Computed values

With r²SCAN+rVV10 on r²SCAN geometries, we obtain for one impact of a neutral 50 eV Ar atom on Mo(110) with 0.5 ML O in threefold hollows, (2×1) (incident at 30° from the normal, on a line that passes 0.18 Å from Mo at the top and 1.82 Å from O 1.1 Å above the top, slab at 0 K) (remark: not checked against measurements; one trajectory, not a mean) a lasting change in total energy on going from the undisturbed target and free incident particle to the relaxed target plus any departed particles at rest of 0.43 eV. With RPBE on r²SCAN geometries, we obtain for one impact of a neutral 15 eV Ar atom on clean Cu(111) dosed with 9.1 Cl atoms per nm² (incident along the normal, on a line that passes 0.84 Å from Cl 1.6 Å above the top and 0.17 Å from Cu 0.4 Å below the top, slab at 0 K) (remark: not checked against measurements; the adsorbed layer starts crowded, so much of this may come from its strain's release; a longer run might end differently; one trajectory, not a mean) a lasting change in total energy on going from the undisturbed target and free incident particle to the relaxed target plus any departed particles at rest of -1.81 eV. With RPBE on r²SCAN geometries, we obtain for one impact of a neutral 25 eV Ar atom on fluorinated m-HfO₂(1̄11) holding 18.3 F/nm², after 2.3/nm² exchanges of O for 2 F (incident along the normal, on a line that passes 1.32 Å from F 1.0 Å above the top and 0.56 Å from Hf 0.5 Å below the top, slab at 0 K) (remark: not checked against measurements; one trajectory, not a mean; too near zero to tell its sign) a lasting change in total energy on going from the undisturbed target and free incident particle to the relaxed target plus any departed particles at rest of -0.19 eV.